Simulation summary

- ScIn2GaN4 (scandium indium gallium nitride) [Cm], (010)-oriented surface, slab thickness = 6.4 Å: HISS VBM depth below vacuum 5.2 eV